DFT results

polar orthorhombic (Pca21) ZrO2 with Ga on 6.25% of the cation sites and Ta on 6.25% of the cation sites, stress-free, one quasi-random Zr28Ga2Ta2O64 cell, uniform polarization reversal through the tetragonal structure by r2SCAN+rVV10 (remark: not checked against measurements) → ferroelectric switching barrier 23.7 meV per formula unit, energy of the switched state relative to the initial state, with the dopant sites unchanged 2.4 meV per formula unit, Psp (half the switching charge along c) 48.6 μC/cm2
polar orthorhombic Hf0.5Zr0.5O2 with both Sn substitution (6.25% of cation sites) and uncompensated O-site vacancies (3.12% of O sites), zero stress, one Hf15Zr15Sn2O62 SQS supercell, coherent switching, oxygen moving across the cation planes, Pbcm pathway by DFT-PBEsol (remark: not checked against measurements) → ferroelectric switching barrier 130.4 meV per formula unit, energy of the switched state relative to the initial state, with the dopant sites unchanged 1.8 meV per formula unit, Psp (half the switching charge along c) 65.7 μC/cm2
Pca2_1 Hf0.5Zr0.5O2:(Al,Ga) with 3.12% Al and 3.12% Ga on the cation sublattice and 1.56% charge-compensating V_O on the O sublattice, zero external stress, single Hf15Zr15AlGaO63 SQS cell, concerted ferroelectric switching via tetragonal geometry by r2SCAN+rVV10 (remark: not checked against measurements; the tetragonal structure is distorted) → ferroelectric switching barrier 47.6 meV per formula unit, energy of the switched state relative to the initial state, with the dopant sites unchanged 36.9 meV per formula unit, Psp (half the switching charge along c) 44.2 μC/cm2
cerium-doped Pca2_1 HfO2 (12.5% of cation sites) with the dopants filling neighbouring cation planes perpendicular to the polar c axis successively, free of stress, Hf28Ce4O64 per cell, coherent 180° polarization switching through the tetragonal (t) phase by DFT (LDA) (remark: not checked against measurements) → ferroelectric switching barrier 40.8 meV per formula unit, energy of the switched state relative to the initial state, with the dopant sites unchanged 0.0 meV per formula unit, Psp (half the switching charge along c) 50.5 μC/cm2
wurtzite-structure AlN with 16.7% of its cation sites occupied by Y, film orientation (0001), biaxial strain -3%, one Al40Y8N48 SQS, switching path: uniform, via layered hexagonal by DFT-PBEsol (remark: not checked against measurements) → ferroelectric switching barrier 546.3 meV per formula unit, energy of the switched state relative to the initial state, with the dopant sites unchanged 7.1 meV per formula unit
polar orthorhombic (Pca21) ZrO2 with Mg on 3.12% of the cation sites and compensating vacancies on 1.56% of the O sites, (001) film at -2% biaxial strain, one quasi-random Zr31MgO63 cell, uniform polarization reversal through the tetragonal structure by HSE06 on r2SCAN+rVV10 geometries (remark: not checked against measurements) → ferroelectric switching barrier 31.4 meV per formula unit
zinc- and silicon-codoped wurtzite AlN, with 4.17% and 4.17% of cation sites occupied, respectively, zero stress, single Al44Zn2Si2N48 SQS, lowest-energy unconstrained switching path found, 48 f.u. reversed by HSE06 on r2SCAN+rVV10 geometries (remark: not checked against measurements) → ferroelectric switching barrier 89.1 meV per formula unit
wurtzite-type GaN containing Ge at 18.8% of cation sites and charge-balancing cation vacancies at 6.25% of cation sites, zero stress, single Ga36Ge9N48 SQS, lowest-energy unconstrained switching path found, 48 f.u. reversed by DFT-r2SCAN (remark: not checked against measurements) → ferroelectric switching barrier 89.4 meV per formula unit
Nb- and N-doped o-ZrO2 (Pca2₁), Nb on 3.12% of cation sites and N on 1.56% of anion sites, zero stress, single Zr31NbO63N SQS, lowest-energy unconstrained switching path found, 32 f.u. reversed by DFT-PBEsol (remark: not checked against measurements; its saddle is one of uniform reversal) → ferroelectric switching barrier 38.7 meV per formula unit
Pca2_1 Hf0.5Zr0.5O2:(La,Si) with 6.25% La and 3.12% Si on the cation sublattice and 1.56% charge-compensating V_O on the O sublattice, zero stress, one Zr15Hf14La2SiO63 SQS supercell, coherent switching, oxygen moving across the cation planes, Pbcm pathway by DFT-r2SCAN (remark: not checked against measurements; includes an atom's hop to another site) → ferroelectric switching barrier 151.2 meV per formula unit, energy of the switched state relative to the initial state, with the dopant sites unchanged 23.5 meV per formula unit, Psp (half the switching charge along c) 71.7 μC/cm2
Zn-doped polar orthorhombic ZrO2 (Pca2₁) with Zn on 3.12% of cation sites and charge-compensating vacancies on 1.56% of O sites, zero external stress, single Zr31ZnO63 SQS cell, concerted ferroelectric switching via tetragonal geometry by DFT (LDA) (remark: not checked against measurements) → ferroelectric switching barrier 25.1 meV per formula unit, energy of the switched state relative to the initial state, with the dopant sites unchanged 7.1 meV per formula unit, Psp (half the switching charge along c) 51.5 μC/cm2
La-doped polar orthorhombic Hf0.5Zr0.5O2 (Pca2₁) with La on 6.25% of cation sites and charge-compensating vacancies on 1.56% of O sites, (001) film, εxx = εyy = -2%, single SQS cell (Hf15Zr15La2O63), lowest unconstrained switching pathway found, 32 f.u. switched by DFT-r2SCAN (remark: not checked against measurements) → ferroelectric switching barrier 30.8 meV per formula unit